crystal	space group	case	functional	result
Hf6C3N2O	P-1, triclinic	neutral nitrogen on the carbon site (N_C) (site 1 of 2), supercell of 36 atoms	HSE	average DOS within approximately ±0.4 eV of the Fermi level 0.199 states/eV per atom
HfRhCuAl	F-43m	-	r²SCAN	a-axis length 6.226 Å
YIrZn	P31m, trigonal	scandium atom occupying an yttrium lattice site (Sc_Y), sublattice concentration 1/9	GGA-PBEsol	a-axis length 7.004 Å; unit-cell edge length c 3.867 Å; average of the 11 shortest interatomic distances from the doping site 2.966 Å; lattice volume change on a per-atom basis -1.204 %
La8SbP3Te4	R-3m	neutral P vacancy, 32-atom cell, from the pure elements	r²SCAN	formation energy 4.59 eV
Mg5Pt2(001) surface	C2/c, monoclinic	slab thickness = 7.5 Å	r²SCAN	work function Φ 3.91 eV
LiSrSb	P4/nmm	-	HSE	a-axis length 4.743 Å; unit-cell edge length c 7.387 Å; calculated density 4.322 g/cm³; average nearest-neighbor distance ⟨d_NN⟩ 3.034 Å; average distance d_avg from Sb to the 4 nearest atoms 2.879 Å
Y3Pd12Ag	P4/mmm, tetragonal	-	TM	average DOS within approximately ±0.4 eV of the Fermi level 0.708 states/eV per atom
α-tungsten carbide	-	indium atom occupying a tungsten lattice site (In_W), sublattice concentration 1/18	r²SCAN+D3(BJ)	substitution energy 5.77 eV
Zr2Co2Al(010) surface	Immm, orthorhombic	slab thickness = 7.8 Å	GGA-PBEsol	work function Φ 4.31 eV
Tl2HfSe3	P2_1/m, monoclinic	2D sheet, 1L nanosheet	HISS+SOC	ionization potential 4.58 eV
Y6N5F	C2/m	(010) surface, 10.3 Å film	HSE12s	calculated band gap 0.00 eV
Sc4Zr5(110) surface	I4/mmm, tetragonal	slab thickness = 20.2 Å	GGA-PBEsol	work function Φ 3.32 eV